We ran r²SCAN with HSE06 band edges on a V_{Te} center in Zn3TeS2 (Cc) (growth conditions giving the lowest defect formation energy) and found that its defect formation enthalpy with the Fermi energy at midgap is 2.10 eV.